Si₂H₆ on the unpassivated (111) face of bixbyite-phase Y₂O₃, associative (non-dissociative) adsorption at 0.52 nm⁻²
functional: r2SCAN+rVV10
remark: at best metastable, as a reacted form is lower in r2SCAN+rVV10
shift in the local vacuum level above the surface upon adsorption: 0.30 eV